Calculated properties

The reaction AsH3(g) + CH3* → AsH2* + CH4(g) (exchange with a surface group; the molecule's H atom bonds to the surface group's C atom, and the rest of the molecule stays on the surface) at a surface In atom on otherwise uncovered (110) surface of InAs (H on an adjacent As, 1.57 nm² surface cell) was studied in r²SCAN+rVV10, where its TS distance between the H and C atoms that become bonded equals 1.51 Å, its TS bond length of the As–H bond that is cleaved equals 1.78 Å, its TS bond length of the In–C bond that is cleaved equals 2.36 Å and its lower bound on the size of the imaginary frequency along the reaction coordinate at the TS equals 1127 1/cm.

The reaction O-H* + InMe3 → O-InMe2* + CH4 (first ligand exchange) on SiO$_{2}$(10-10) face of α-quartz with a vicinal silanol density of 7.6 per nm² (periodic surface cell, 1.31 nm²) was studied in r²SCAN+rVV10, where its TS distance between the H and C atoms that become bonded equals 1.42 Å, its TS distance between the In and O atoms that become bonded equals 3.18 Å, its TS bond length of the O–H bond that is cleaved equals 1.22 Å, its TS bond length of the In–C bond that is cleaved equals 2.38 Å and its lower bound on the size of the imaginary frequency along the reaction coordinate at the TS equals 1023 1/cm.

The reaction NH2* → NH* + H* (decomposition of an adsorbed fragment; the group's H moves to a surface C atom that is two bonds from its site) at two neighbouring top atoms (C-NH2 and bare C) on otherwise H-terminated diamond(111) (slab area 0.88 nm² per cell) was studied in r²SCAN+rVV10, where its saddle-point distance R(H···C) of the bond formed in the reaction equals 1.41 Å, its TS bond length of the scissile N-H bond equals 1.42 Å and its lower limit for the imaginary reaction-coordinate frequency of the activated complex equals 2098 1/cm.

Within r²SCAN+rVV10, the reaction O-H* + InMe3 → O-InMe2* + CH4 (first ligand exchange) on GaAs(110) surface terminated by one OH per top-layer Ga and one H per top-layer As (periodic surface cell, 1.35 nm²) is found to have a TS distance between the H and C atoms that become bonded of 1.54 Å, a TS distance between the In and O atoms that become bonded of 2.26 Å, a TS bond length of the O–H bond that is cleaved of 1.12 Å, a TS bond length of the In–C bond that is cleaved of 2.52 Å and a lower bound on the size of the imaginary frequency along the reaction coordinate at the TS of 692 1/cm.